Simulation summary

CdSi₅As₂ in P4̄m2 was studied in r²SCAN+rVV10, where its density equals 3.83 g/cm³ and its cohesive energy equals 3.98 eV/atom.
Within DFT-r2SCAN, Ag₂Cr₃Hf₄Si₃O₂₄ in P1 is found to have a density of 4.63 g/cm³ and a cohesive energy of 6.03 eV/atom.
ordered PtSe₀.₅S₀.₅ in P4̄m2 was studied in DFT-r2SCAN, where its density equals 10.34 g/cm³, its energy above competing phases equals 23 meV/atom and its cohesive energy equals 4.66 eV/atom.
MnFeGe₂ in P2₁ was studied in DFT-r2SCAN, where its density equals 7.81 g/cm³, its energy above competing phases equals 135 meV/atom, its cohesive energy equals 3.90 eV/atom and its states at Fermi level equals 0.46 per eV per atom.